Simulation summary

According to DFT (r2SCAN), sulfur-doped SiGe (F-43m) with a dopant concentration of 7.3×10²⁰ atoms/cm³ (3.12% of the silicon replaced) (ordered alloy, periodic array of neutral dopants, at the undoped r2SCAN lattice, a competing form, site symmetry 3m) (remark: not checked against measurements) has an energy relative to the preferred form with site symmetry -43m of 0.19 eV, a mean nearest-neighbor distance of S of 2.582 Å, a shortest nearest-neighbor distance of S of 2.383 Å, a longest nearest-neighbor distance of S of 3.177 Å and a displacement of S from the lattice site of 1.00 Å.